First-principles data

intermetallic NbWCo₄ in F4̄3m, No. 216
functional: DFT-r2SCAN
total magnetic moment per atom: 1.25 μB per atom

inverse trirutile V₂WO₆, (001) slab, 17.2 Å film
functional: BEEF-vdW
remark: doubtful: the cells may differ in a second way, such as a distortion that only some of them made, so their differences needn't come from the stated change
total magnetic moment per atom: 0.15 μB per atom